First-principles data

Crystal, Symmetry, System, Theory, Remark, Result
"In-Ga-Zn oxide (amorphous, 2:1:3 metal atomic ratio)", -, "Zn atom (neighbours O at 1.92, 1.99 and 2.00 Å; nearest metal Zn at 2.80 Å; 3.41 Å from the defect) at an O vacancy (charge +2; the missing O was bonded to 2 In, 1 Ga and 1 Zn; nearest metals In at 2.2 Å, Ga at 2.3 Å, In at 2.3 Å, Zn at 2.9 Å and Zn at 3.4 Å)", LAK on r2SCAN geometries, such values missed their lab check; a learned potential made the glass; includes a lasting rearrangement of the glass, ⁶⁷Zn quadrupolar coupling constant C_Q 34.3 MHz; electric field gradient asymmetry parameter 0.25
"In-Ga-Zn oxide (amorphous, 4:2:3 metal atomic ratio)", -, "O atom (bonded to 2 In and 1 Ga; 3.70 Å from the defect) at an O vacancy holding one H (charge +1; as H on metal; the missing O was bonded to 2 In and 2 Zn; nearest metals In at 2.0 Å, Zn at 2.2 Å, In at 2.3 Å, Zn at 2.6 Å and In at 3.4 Å)", r2SCAN meta-GGA, such values missed their lab check; a learned potential made the glass, oxygen-17 quadrupolar coupling C_Q -3.76 MHz; electric field gradient asymmetry parameter 0.87
"ZrO2:Ce (Pca2₁, Ce on 6.25% of cation sites)", -, "stress-free, one quasi-random Zr30Ce2O64 cell", r2SCAN meta-GGA, not checked against measurements, calculated energy band gap (counting any defect levels) 2.33 eV
low-density amorphous InGaZnO4 (5.24 g/cm³), -, "O atom (bonded to 1 Ga and 2 Zn; to 1 In, 1 Ga and 2 Zn without the defect; 3.16 Å from the defect) at an O vacancy (charge 0; the missing O was bonded to 1 In and 3 Zn; nearest metals Zn at 1.8 Å, In at 1.9 Å, Zn at 2.3 Å and Zn at 2.7 Å)", LAK on r2SCAN geometries, such values missed their lab check; a learned potential made the glass, oxygen-17 quadrupolar coupling C_Q 3.58 MHz
Si, Fd-3m, "recoiling Si atom, bonded to 4 Si, 144-atom cell at 0 K, kicked along [-0.04 -0.73 1], 35° from pointing at a bonded neighbour, on a line that passes 0.6 Å from the Si atom 3.8 Å ahead, one trajectory after a recoil of 27.1 eV", r2SCAN molecular dynamics, -, time of maximum potential energy 102.3 fs; distance of the primary knock-on atom (PKA) from its initial position when the potential energy is highest 4.85 angstrom; Si–Si distance of closest approach in the simulation cell 1.69 angstrom
extra Ca atom in organosilicate glass (SiCOH) with one methyl group to each Si, -, mean over cells' lowest sites, r2SCAN meta-GGA, not checked against measurements; the glass is a bond-switching model, (2+/0) CTL above the VBM 3.38 eV
reaction Al(C2H5)2(acac)* → Al(C2H5)2* + acac* on Al-terminated RuAl(100), -, acac: acetylacetonate, optB88-vdW//rev-vdW-DF2, "the same calculation in rev-vdW-DF2 missed its lab check; only an estimate, as no saddle converged", reaction barrier measured from the adsorbed reactant 1.87 eV; transition-state energy referenced to the vapor-phase reactant -1.03 eV
monoclinic HfO2(010) between TiN(001) electrodes with 3.7 more O per nm², -, O atom (bonded to 1 Si at 1.67 Å and 2 Hf at 2.11 to 2.28 Å; bonded to the added Si; 2.0 Å into the monoclinic HfO2(010) from the electrode's outer plane) at Si on Ti's site (0.4 Å outside the electrode's outer plane) in a stack, r2SCAN ΔSCF, atoms' shifts narrowly missed their lab check; one small model of the interface, O 1s CLS vs. the same atom with the defect absent 1.09 eV
(111) face of copper with one bromine atom incorporated substitutionally in its first atomic layer, -, Br relaxes off the site, r2SCAN+rVV10 on rescaled rev-vdW-DF2 geometries, the same calculation in rev-vdW-DF2 missed its lab check on pure metals, "substitution energy of Br for Cu (Br referenced to gas-phase HBr minus ½ H2, Cu to solid Cu) -0.94 eV; energy of segregation from the corresponding site 4.1 Å deep to this site (negative if favorable) -3.54 eV"
"loss of one H atom from adsorbed CH3CC to the W(110) surface, leaving CH2CC* and H*", -, -, r2SCAN+rVV10//rev-vdW-DF2, the same calculation in rev-vdW-DF2 missed its lab check, reaction barrier measured from the adsorbed reactant 0.73 eV
gas-phase dissociative ionization e⁻ + Ir(EtCp) → Ir + EtCp⁺ + 2 e⁻, -, -, PBE0-D3(BJ)//ωB97X-D3(BJ), "not checked against measurements; includes a large, rough spin-orbit shift; a ground state's spin is unsure", thermodynamic threshold energy at 0 K 10.74 eV
cobalt, P6_3/mmc, "freestanding 0.64 nm thick membrane with (10-10) surface orientation, made, 6 atomic layers, both faces Co-terminated and cut 0.71 Å above the next layer", GGA-PBEsol, not checked against measurements, energy ΔE above the bulk crystalline phase (T = 0 K) 0.545 eV per atom; excess energy per unit nominal surface area at 0 K 2.69 J m-2
CH2CHC adsorbate on the N/Ti-terminated TiN(100) facet, -, -, RPBE//rev-vdW-DF2, the same calculation in rev-vdW-DF2 missed its lab check, formation energy relative to CH4(g) and H2(g) 5.47 eV
gas-phase dissociative ionization e⁻ + AlMe3(C2H4) → AlMe3 + C2H4⁺ + 2 e⁻, -, -, CCSD(T)//ωB97X-D3(BJ), not checked against measurements, thermodynamic threshold energy at 0 K 10.75 eV
"MoO* on C-precovered Mo(110), 7.1 C nm⁻²", -, 1.12 nm² cell, rev-vdW-DF2, "the surface itself rearranges; the layer rearranges into a higher form than its reference, and a lower one may exist; the layer has a lower arrangement that the search missed; the search may have missed a lower arrangement of the layer; may include a further rebuilding of the surface", shortest Mo(adsorbate)–Mo(surface) bond length 2.62 angstrom; nearest surface Mo distance from adsorbate O 2.01 angstrom; adsorbate Mo–O bond length 1.97 angstrom
Ti2N, P42/mnm, "dissolved Si, rich limits set by the pure elements or spontaneous vacancies, ignoring other compounds", PBEsol on r2SCAN geometries, "not checked against measurements; a lower, disordered structure isn't counted; this route is in doubt", "equilibrium interstitial diffusion activation energy Q in the Ti-rich limit, measured from its lowest-energy site 1.94 eV; equilibrium interstitial diffusion activation energy Q in the N-rich limit, measured from its lowest-energy site 2.31 eV"